Within DD-PBE0 on HSE06 geometries, the H-Be pair (Hᵢ–Be(B)) in c-BN (charge -1, spin 1/2, about C3v symmetry, nucleus: Be with 1 H at 1.49 Å and 4 N at 1.64 to 1.68 Å, part of the defect, 1.49 Å from the atom with the most spin) (remark: this charge is never the stable one) is found to have a ⁹Be isotropic hyperfine interaction constant a of 2.38 MHz, a ⁹Be anisotropic hyperfine parameter b (A∥ = a + 2b) of -1.45 MHz, a beryllium-9 nuclear quadrupole coupling constant (NQCC) of -0.26 MHz and a Voronoi spin population of the atom of 0.008 electrons.